Calculated properties

RbKZnSi in Amm2 / DFT (PBEsol) / heat of formation: 0.00 eV atom⁻¹
Ag6GeSO8 in I4_1/amd, substitutional W on the Ag site (5-fold site), 1 in 12 / DFT (r2SCAN) (remark: doubtful: the moment doesn't fit the electron count, so bands are partly filled on this k-mesh) / total magnetic moment per cell: 1.148 μB / maximum local spin moment: 0.392 μB
Mn3Ni in I4/mmm, (100) surface, 8.7 Å film / DFT (PBEsol) (remark: doubtful) / net magnetization: 0.57 μB per atom
ordered FeS0.5Se0.5 in P4mm / rVV10 (remark: doubtful) / density of states within about 0.4 eV of the Fermi energy: 0.778 states/eV per atom
Mg2YAs2, (11-20) film, about 11 Å thick (on the ordered crystal's own axes) / DFT (PBEsol) / calculated electronic band gap: 0.00 eV
TiW4 in I4/m, (110) surface, 19.9 Å film / hybrid DFT (HSE06) / work function: 4.07 eV
Pu4SO3F4 in I-42m / SevenNet-l3i5 (machine-learned potential) / frequency of the highest optical mode at Γ in the computed cell: 403.0 cm-1
CoPd3Si4 in Pm, substitutional Ga on the Si site (site 4 of 4), 1 in 16 / PET-OMat-S (machine-learned potential) / substitution energy E_sub: 0.05 eV
Cr5Al in Cmmm / N12 (remark: doubtful) / density of states within about 0.2 eV of the Fermi energy: 0.787 states/eV per atom / spin polarization ratio near the Fermi energy: 15.22 % / maximum local spin moment: 1.267 μB
SrMgAg, (100) film, about 9 Å thick (on the ordered crystal's own axes), with Hg for the outermost Ag / LDA (VWN) (remark: doubtful) / density of states within about 0.2 eV of the Fermi energy: 0.813 states/eV per atom
Hf3ZrO2 in C2/m / MACE-MPA-0 (machine-learned potential) / heat of formation: -1.85 eV atom⁻¹
2H-MoTe2 in P63/mmc, Cu substituting for Mo, 1 in 8 / hybrid DFT (HSE06) (remark: doubtful) / total magnetic moment per cell: 1 μB / maximum local spin moment: 0.284 μB
Sr3BeN2O in P4/mmm, substitutional Li on the Be site, 1 in 4 / hybrid DFT (HSE06) / calculated HOMO-LUMO energy gap ΔE_HL: 0.000 eV
stishovite (silica), (110) surface, 8.9 Å film / MACE-MPA-0 (machine-learned potential) / E_surf: 1.11 J/m² [lab value: SiO2 (amorphous): mean surface energy 0.27 J/m² (surface enthalpy)]
RbK2H2F in I4/mmm, (110) surface, 11.2 Å film / DFT (LDA) / E_vac − E_VBM: 3.84 eV
Hf3NbCo8 in R3m, neutral Hf monovacancy (next to 12 Co, 1 Hf and 3 Nb), 36-atom cell / DFT (r2SCAN) / average outward relaxation of the first-neighbor shell around the defect: -0.084 Å / largest displacement of a host atom: 0.433 Å